Computed values

ZrRuCo4 (F-43m, cubic), +2% biaxial strain in the (001) plane, other dimensions held
functional: PBEsol
remark: doubtful
energy difference ΔE with respect to the unstrained lattice: 14.33 meV atom⁻¹

Ta2TiSiC4 (P3m1, trigonal), P3m1 order with 40% unlike pairs
functional: r²SCAN
a-axis lattice constant: 3.289 Å
cell parameter along the c axis: 11.04 Å
mass per unit volume: 7.797 g/cm3
average nearest-neighbor distance ⟨d_NN⟩: 1.992 Å